Calculated properties

Crystal	Symmetry	Functional	Bulk modulus [GPa]
LiMnO4P	Cmcm	DFT-r2SCAN	113
LiIr	P63/mmc	r2SCAN+rVV10	161
ZnGa6SnAs8	F-43m	r2SCAN+rVV10	71
Hf9PbPdZn3	P63/mmc	r2SCAN+rVV10	115
Cs8I6Pd	Fm-3m	r2SCAN+rVV10	9
AsBO3	P213	DFT-r2SCAN	7
NiCd2	I4/mcm	DFT-PBEsol	70
CaBe5N4	I-4	DFT-r2SCAN	195